Simulation summary

* Fe13Ti7O30 in P1: r2SCAN+U shear modulus of elasticity 74 GPa, E 197 GPa
* MnCo6Al5 in Cmmm, orthorhombic: r²SCAN shear modulus of elasticity 114 GPa, E 283 GPa
* La3Te4 in I-43d: r²SCAN shear modulus of elasticity 22 GPa, E 58 GPa
* Sr2Pb2CuFeO6 in Pnc2, orthorhombic: r2SCAN+U shear modulus of elasticity 35 GPa, E 92 GPa
* NiGaMo2O8 in P1, triclinic: r2SCAN+U shear modulus of elasticity 73 GPa, E 192 GPa
* roterbärite (BiCuPdSe3): r²SCAN shear modulus of elasticity 18 GPa, E 48 GPa
* CsAgTe2 in C2/m: r2SCAN+rVV10 shear modulus of elasticity 8 GPa, E 22 GPa
* DyFe2B2 in I4/mmm, tetragonal: r²SCAN shear modulus of elasticity 86 GPa, E 214 GPa
* Nb2CuSi2 in P4/mbm, tetragonal: r²SCAN shear modulus of elasticity 89 GPa, E 231 GPa
* YMoO3 in Pnma, orthorhombic: r2SCAN+U shear modulus of elasticity 71 GPa, E 190 GPa
* Ti2Ag in I4/mmm, tetragonal: r²SCAN shear modulus of elasticity 49 GPa, E 130 GPa
* PrU2O6 in P-3m1, trigonal: r²SCAN shear modulus of elasticity 82 GPa, E 214 GPa
* BeSiAsP in Cc: r²SCAN shear modulus of elasticity 70 GPa, E 167 GPa
* In4GeBi2Te in I-42m: r²SCAN shear modulus of elasticity 18 GPa, E 47 GPa
* Ti4ZnN2 in Cmcm, orthorhombic: r²SCAN shear modulus of elasticity 124 GPa, E 307 GPa
* Ta2GaC MAX phase in P6_3/mmc, hexagonal: r²SCAN shear modulus of elasticity 121 GPa, E 306 GPa
* defect chalcopyrite ZnGa2Se4 in I-4: r²SCAN shear modulus of elasticity 28 GPa, E 69 GPa
* CuTaO3 in R-3c, rhombohedral: r²SCAN shear modulus of elasticity 74 GPa, E 201 GPa
* CuIn2AsTe2 in Cm: r2SCAN+rVV10 shear modulus of elasticity 23 GPa, E 60 GPa
* ScPO4 in Cmcm, orthorhombic: r2SCAN+U shear modulus of elasticity 65 GPa, E 161 GPa
* Ti3TcRh2 in P-3m1, trigonal: r²SCAN shear modulus of elasticity 85 GPa, E 224 GPa
* RhBe in Pm-3m, cubic: GGA-PBEsol shear modulus of elasticity 115 GPa, E 296 GPa
* Nd4OsIn in F-43m, cubic: r²SCAN shear modulus of elasticity 25 GPa, E 67 GPa
* KZnSb in P6_3/mmc, hexagonal: r²SCAN shear modulus of elasticity 21 GPa, E 50 GPa
* YZrN in P-6m2, hexagonal: r²SCAN shear modulus of elasticity 65 GPa, E 164 GPa
* FeSi-type PdGa: r²SCAN shear modulus of elasticity 56 GPa, E 150 GPa
* Zr3Ni3Sb4 in I-43d, cubic: r²SCAN shear modulus of elasticity 69 GPa, E 176 GPa
* VMo2Re in Immm: r²SCAN shear modulus of elasticity 139 GPa, E 359 GPa
* Sc5MgAl4 in P4/mmm, tetragonal: r²SCAN shear modulus of elasticity 44 GPa, E 110 GPa
* Cs3Au7 in Cmmm, orthorhombic: r²SCAN shear modulus of elasticity 16 GPa, E 44 GPa
* Sc4Ir7Si6 in Im-3m: r²SCAN shear modulus of elasticity 123 GPa, E 306 GPa
* TlPr3O6 in Cmc2_1, orthorhombic: r²SCAN shear modulus of elasticity 49 GPa, E 130 GPa